{"formula": "second transition state in the aqueous cleavage of the Ge-Si bond of Ge(SiH3)(OH)2-SiH3 (a cluster model of SiGe) by HF2⁻ with NH4⁺", "case": "3 further explicit waters, etchant at 1 mol/L, its parts already together, associative path; at this point: Ge-Si breaks", "xc": "ωB97M-V/SMD//B3LYP-D4", "Ge–Si(leaving group) Wiberg bond index": 0.09, "IAO net charge q(Ge) of the central atom [e]": 1.34, "IAO partial charge of the leaving silicon atom [e]": -0.27}
{"formula": "the first transition state in the aqueous cleavage of the Ge-Si bond of Ge(SiH3)(OH)2-SiH3 (a cluster model of SiGe) by F⁻", "case": "4 further explicit waters, etchant at 1 mol/L, associative path; at this point: Ge-F forms", "xc": "ωB97M-V/SMD//B3LYP-D4", "Ge–Si(leaving group) Wiberg bond index": 0.96, "IAO net charge q(Ge) of the central atom [e]": 0.86, "IAO partial charge of the leaving silicon atom [e]": 0.44, "Ge-F Wiberg bond order (forming bond)": 0.11}
{"formula": "second transition state in the aqueous oxidation of the Ge-Si bond of Ge(OSiH3)(SiH3)2-SiH3 (a cluster model of SiGe under its native oxide) by peracetic acid", "case": "3 further explicit waters, etchant at 1 mol/L, multistep oxidation; at this point: Ge-O forms, Ge-Si breaks, O-O breaks and H transfer", "xc": "ωB97M-V/SMD//B3LYP-D4", "Ge–Si(leaving group) Wiberg bond index": 0.72, "IAO net charge q(Ge) of the central atom [e]": 0.21, "IAO partial charge of the leaving silicon atom [e]": 0.70, "Ge-O Wiberg bond order (forming bond)": 0.13}
{"formula": "initial intermediate in aqueous-phase Ge–Si bond breaking by OH⁻ in the GeH(SiH3)F–SiH3 cluster model of SiGe", "case": "3 further explicit waters, etchant at 1 mol/L, associative path; at this point: adduct", "xc": "ωB97M-V/SMD//B3LYP-D4", "Ge–Si(leaving group) Wiberg bond index": 0.97, "IAO net charge q(Ge) of the central atom [e]": 0.50, "IAO partial charge of the leaving silicon atom [e]": 0.43, "Ge-O Wiberg bond order (new bond)": 0.56}
{"formula": "aqueous-phase Ge(OSiH3)(SiH3)2-SiH3", "case": "before any attack on the bond shown by the dash", "xc": "ωB97M-V/SMD//B3LYP-D4", "Ge–Si(leaving group) Wiberg bond index": 0.96, "IAO net charge q(Ge) of the central atom [e]": 0.31, "IAO partial charge of the leaving silicon atom [e]": 0.43, "HOMO energy level (E_HOMO) [eV]": -9.372, "lowest unoccupied molecular orbital (LUMO) energy (state may be diffuse) [eV]": 0.672}
{"formula": "first transition state in the aqueous oxidation of the Ge-Si bond of Ge(GeH3)2(OH)-SiH3 (a cluster model of SiGe) by H2O2", "case": "3 further explicit waters, etchant at 1 mol/L, multistep oxidation; at this point: Si-O forms and 2 H transfers", "xc": "ωB97M-V/SMD//B3LYP-D4", "Ge–Si(leaving group) Wiberg bond index": 0.91, "IAO net charge q(Ge) of the central atom [e]": 0.32, "IAO partial charge of the leaving silicon atom [e]": 0.57}
{"formula": "second transition state for Ge–Si bond cleavage in GeH(SiH3)F-SiH3 (SiGe cluster model) by HF in aqueous solution", "case": "3 further explicit waters, etchant at 1 mol/L, associative path; at this point: Ge-Si breaks and H transfer", "xc": "ωB97M-V/SMD//B3LYP-D4", "Ge–Si(leaving group) Wiberg bond index": 0.09, "IAO net charge q(Ge) of the central atom [e]": 1.09, "IAO partial charge of the leaving silicon atom [e]": -0.12}
{"formula": "first intermediate in the aqueous cleavage of the Ge-Si bond of Ge(SiH3)(OH)2-SiH3 (a cluster model of SiGe) by F⁻", "case": "1 further explicit water, etchant at 1 mol/L, associative path; at this point: adduct", "xc": "ωB97M-V/SMD//B3LYP-D4", "Ge–Si(leaving group) Wiberg bond index": 0.94, "IAO net charge q(Ge) of the central atom [e]": 0.89, "IAO partial charge of the leaving silicon atom [e]": 0.41, "Ge-F Wiberg bond order (new bond)": 0.18}
{"formula": "second transition structure along the aqueous reaction pathway for water-induced Ge–Si scission in SiGe modeled as a GeH(SiH3)F-SiH3 cluster", "case": "3 further explicit waters, in pure water, associative path; at this point: Ge-Si breaks and H transfer", "xc": "ωB97M-V/SMD//B3LYP-D4", "Ge–Si(leaving group) Wiberg bond index": 0.10, "IAO net charge q(Ge) of the central atom [e]": 1.03, "IAO partial charge of the leaving silicon atom [e]": -0.27}
{"formula": "intermediate in the aqueous oxidation of the Ge-Si bond of Ge(GeH3)2(OH)-SiH3 (a cluster model of SiGe) by H2O2", "case": "3 further explicit waters, etchant at 1 mol/L, multistep oxidation; at this point: with the bond whole", "xc": "ωB97M-V/SMD//B3LYP-D4", "Ge–Si(leaving group) Wiberg bond index": 0.37, "IAO net charge q(Ge) of the central atom [e]": 0.14, "IAO partial charge of the leaving silicon atom [e]": 0.85}
{"formula": "aqueous GeH(SiH3)F-SiH3", "case": "before any attack on the bond shown by the dash", "xc": "ωB97M-V/SMD//B3LYP-D4", "Ge–Si(leaving group) Wiberg bond index": 0.97, "IAO net charge q(Ge) of the central atom [e]": 0.55, "IAO partial charge of the leaving silicon atom [e]": 0.44, "HOMO energy level (E_HOMO) [eV]": -9.676, "lowest unoccupied molecular orbital (LUMO) energy (state may be diffuse) [eV]": 0.758}
{"formula": "first transition state in the aqueous oxidation of the Ge-Si bond of GeH(OH)2-SiH3 (a cluster model of SiGe) by HO2⁻", "case": "3 further explicit waters, etchant at 1 mol/L, multistep oxidation; at this point: Si-O forms", "xc": "ωB97M-V/SMD//B3LYP-D4", "Ge–Si(leaving group) Wiberg bond index": 0.92, "IAO net charge q(Ge) of the central atom [e]": 0.99, "IAO partial charge of the leaving silicon atom [e]": 0.43}
{"formula": "first intermediate in the aqueous cleavage of the Ge-Si bond of Ge(SiH3)(OH)2-SiH3 (a cluster model of SiGe) by water (helped by F⁻)", "case": "3 further explicit waters, etchant at 1 mol/L, associative path; at this point: adduct", "xc": "ωB97M-V/SMD//B3LYP-D4", "Ge–Si(leaving group) Wiberg bond index": 0.93, "IAO net charge q(Ge) of the central atom [e]": 0.87, "IAO partial charge of the leaving silicon atom [e]": 0.38}
{"formula": "the second transition state in the aqueous oxidation of the Ge-Si bond of Ge(OSiH3)3-SiH3 (a cluster model of SiGe under its native oxide) by H2O2", "case": "3 further explicit waters, etchant at 1 mol/L, multistep oxidation; at this point: Ge-Si breaks", "xc": "ωB97M-V/SMD//B3LYP-D4", "Ge–Si(leaving group) Wiberg bond index": 0.56, "IAO net charge q(Ge) of the central atom [e]": 1.07, "IAO partial charge of the leaving silicon atom [e]": 0.75}
{"formula": "first transition state in the aqueous cleavage of the Ge-Si bond of Ge(SiH3)(OH)2-SiH3 (a cluster model of SiGe) by HF with acetic acid", "case": "3 further explicit waters, etchant at 1 mol/L, its parts already together, associative path; at this point: Ge-F forms and 2 H transfers", "xc": "ωB97M-V/SMD//B3LYP-D4", "Ge–Si(leaving group) Wiberg bond index": 0.95, "IAO net charge q(Ge) of the central atom [e]": 0.84, "IAO partial charge of the leaving silicon atom [e]": 0.44, "Ge-F Wiberg bond order (forming bond)": 0.10}
{"formula": "the first intermediate in the aqueous oxidation of the Ge-Si bond of GeH(SiH3)F-SiH3 (a cluster model of SiGe) by H2O2", "case": "3 further explicit waters, etchant at 1 mol/L, multistep oxidation; at this point: with the bond whole", "xc": "ωB97M-V/SMD//B3LYP-D4", "Ge–Si(leaving group) Wiberg bond index": 0.60, "IAO net charge q(Ge) of the central atom [e]": 0.31, "IAO partial charge of the leaving silicon atom [e]": 0.75}